Calculations on Li₃VO₄ (Pmn2₁) (under 6 GPa pressure) with DFT-PBE (remark: doubtful) yield an average electron effective mass of 8.74 m_e.

With MS2, we obtain for Al₅C₃N (P6₃/mmc) (-1% [0001] uniaxial strain) an average electron effective mass of 0.35 m_e.

With DFT-PBEsol, we obtain for La₂O₂Se (P-3m1) (remark: doubtful) an average electron effective mass of 0.85 m_e.

With DFT (r2SCAN), we obtain for calcite-type GaBO3 (R-3c) an average electron effective mass of 0.57 m_e.